PbCaTe$_2$ in R-3m, (11-20) facet, 6.8 Å film | PBE0@PBE | ionization energy 4.77 eV
ScLiS$_2$ in R-3m, (11-20) facet, 7.4 Å film | HSE06 | ionization energy 6.08 eV
Sn$_2$Ge$_3$S$_2$Te$_3$ in Cm, (010) facet, 4.1 Å film | HSE06@PBE | ionization energy 4.97 eV
ScBi$_2$SbSe$_2$Te$_4$, neutral Sb-on-Bi antisite defect (SbBi) (6-fold site) in a sheet, 20-atom cell | PBE (remark: doubtful) | ionization energy 5.44 eV